DFT results

crystal, symmetry, case, method, result
intermetallic Mo5Al, Cmmm, -, GGA-PBEsol, volume 15.2 Å³ per atom
Cu2CaGeS2Te2, Fmm2, -, GGA-PBEsol, formation energy -0.57 eV per atom
intermetallic Hf2Cr3Mn, R-3m, uniaxially strained by +2.4% along [11-20], HSE06 hybrid DFT, volume 14.3 Å³ per atom
Sr2AgAuO4 (strontium silver gold oxide), C2/m, -, r2SCAN meta-GGA, bulk modulus 93 GPa